{"formula": "AgTe₃", "sg": "Im3̄m, no. 229", "xc": "r²SCAN+rVV10", "dω/dP of the highest-frequency phonon [cm-1/GPa]": 7.8, "−d ln ω_max/d ln V": 3.80, "minimum mode Grüneisen parameter for frequencies at or above 50 cm-1": 1.9, "bulk modulus B [GPa]": 59}
{"formula": "Sn₃WO₆", "sg": "C2/c, no. 15", "xc": "r²SCAN+rVV10", "phonon cutoff frequency [cm-1]": 906, "⟨ωph⟩ [cm-1]": 307, "θD (from mean phonon frequency) [K]": 590, "maximum phonon gap [cm-1]": 77, "vibrational energy at 0 K [meV per atom]": 57.2, "isochoric specific heat capacity (298 K) [J g⁻¹ K⁻¹]": 0.315}
{"formula": "Cs3AlO3", "sg": "P21/c", "xc": "r²SCAN", "frequency of the most intense IR-active phonon [cm-1]": 735, "IR intensity of the most intense mode [km/mol]": 656, "summed IR intensity ΣI_IR [km/mol]": 3032, "highest polar LO phonon frequency [cm-1]": 781}
{"formula": "Ag₂NiRhF₈", "sg": "P2/m, no. 10", "case": "at 300 K", "xc": "r²SCAN+U", "κL,a [W/m·K]": 1.1, "b-axis lattice thermal conductivity [W/m·K]": 2.5, "c-axis phonon thermal conductivity kph [W/m·K]": 1.4}
{"formula": "GaTaO₄", "sg": "Cmmm, no. 65", "case": "at 600 K", "xc": "r²SCAN", "κL [W/m·K]": 6.9, "phonon thermal conductivity of the isotopically pure crystal [W/m·K]": 6.9, "phonon thermal conductivity for a grain size of 100 nm [W/m·K]": 5.4, "thermal diffusivity of the lattice [mm²/s]": 2.0, "constant-volume heat capacity [MJ/(m³ K)]": 3.50, "heat-capacity-weighted mean anharmonic linewidth relative to frequency (%)": 6.1}
{"formula": "Na₃AlAs₂", "sg": "Ibam, no. 72", "xc": "r²SCAN", "vib. free energy (50 K) [meV per atom]": 30, "vib. free energy (100 K) [meV per atom]": 25, "vib. free energy (200 K) [meV per atom]": 5, "vib. free energy (298 K) [meV per atom]": -26, "vib. free energy (600 K) [meV per atom]": -166, "vib. free energy (1000 K) [meV per atom]": -409}
{"formula": "NiPdPt₂O₆", "sg": "Cmmm, no. 65", "xc": "r²SCAN+U", "cell volume per atom [Å^3/atom]": 11.1}
{"formula": "CaCuGeO4·H2O", "sg": "P21/c", "case": "at 300 K", "xc": "r²SCAN", "3rd-order/2nd-order force ratio in percent for thermal displacements with classical statistics": 17, "percent of heat-carrying phonon scattering due to four-phonon processes": 7, "wave-like tunneling share of κL in percent": 9}
{"formula": "SrAs2O4", "sg": "C2", "xc": "r²SCAN and r²SCAN+rVV10", "remark": "signs depend on the cell's orientation", "r22 (electronic contribution) [pm/V]": -0.35, "r32 (electronic contribution) [pm/V]": 0.03, "r12 (electronic contribution) [pm/V]": 0.16, "r61 (electronic contribution) [pm/V]": 0.14, "r52 (electronic contribution) [pm/V]": 0.03, "r43 (electronic contribution) [pm/V]": 0.02}
{"formula": "Hf5Sn4", "sg": "P63/mcm", "xc": "r²SCAN", "Hf-projected ⟨ωph⟩ [cm-1]": 110, "Sn-projected ⟨ωph⟩ [cm-1]": 142}
{"formula": "Dy₂W₃O₁₂", "sg": "C2/c, no. 15", "case": "at 600 K", "xc": "r²SCAN", "phonon frequency below which 50% of the heat is carried for a grain size of 100 nm [cm-1]": 50, "phonon frequency below which 90% of the heat is carried for a grain size of 100 nm [cm-1]": 475}
{"formula": "NaMg2(SO3)2(OH)·H2O", "sg": "P-1", "xc": "r²SCAN and r²SCAN+rVV10", "εs": 6.1}
{"formula": "Th₂N₂Se", "sg": "P3̄m1, no. 164", "xc": "HSE06", "high-frequency dielectric constant": 7.01, "refractive index (RI)": 2.65, "birefringence": 0.049, "normal-incidence reflectivity from ε∞": 0.204, "electronic polarizability [Å³ per formula unit]": 16.2}
{"formula": "wurtz-stannite AgCd2GaSe4", "sg": "Pmn21", "xc": "r²SCAN+rVV10", "vib. free energy (50 K) [meV per atom]": 23, "vib. free energy (100 K) [meV per atom]": 16, "vib. free energy (200 K) [meV per atom]": -11, "vib. free energy (298 K) [meV per atom]": -50, "vib. free energy (600 K) [meV per atom]": -211, "vib. free energy (1000 K) [meV per atom]": -485}
{"formula": "LaY₂TaO₇", "sg": "Cmcm, no. 63", "case": "holes", "xc": "HSE06+SOC", "Seebeck coefficient S at T = 300 K and doping concentration 1e+18 cm⁻³ [μV K⁻¹]": 578, "Seebeck coefficient S at T = 300 K and doping concentration 1e+19 cm⁻³ [μV K⁻¹]": 381, "Seebeck coefficient S at T = 300 K and doping concentration 1e+20 cm⁻³ [μV K⁻¹]": 191, "Seebeck coefficient S at T = 300 K and doping concentration 1e+21 cm⁻³ [μV K⁻¹]": 62}
{"formula": "CuScS₂", "sg": "P3m1, no. 156", "case": "at 300 K", "xc": "r²SCAN", "median MFP of heat-carrying phonons [nm]": 63, "thermal-conductivity-weighted median phonon group velocity [km s⁻¹]": 3.0, "τ_median of heat-conducting phonons [ps]": 18}